When the transition state of the gas-phase ligand exchange MoHCp(CO)3 + Al(CH3)3 → Mo(CH3)Cp(CO)3 + AlH(CH3)2 (singlet PES) is calculated with ωB97X-D3(BJ), the Al-H distance (forming bond) is 1.61 Å and the Mayer bond order of the incipient Al···H bond is 0.67. We ran ωB97X-D3(BJ) on the gas-phase reaction AlH(C2H5)2 + H2 → AlH2(C2H5) + C2H6 and found that its Al-H bond length in the first product (bond formed by the reaction) is 1.59 Å, its Mayer bond order of the new Al-H bond in the first product is 0.95, its Hirshfeld charge of Al in the first product is 0.51 e, its interatomic distance R(H-C) of the newly created bond in the second product is 1.10 Å and its Mayer bond order between the newly bonded H and C atoms in the second product is 0.98. We ran ωB97X-D3(BJ) on the reactant complex of the gas-phase ligand exchange WH2Cp2 + AlI3 → WHCp2I + AlHI2 (singlet) and found that its r(Al–H) for the bond made in the reaction is 2.04 Å and its Mayer bond order of the new Al–H bond made by the reaction is 0.17.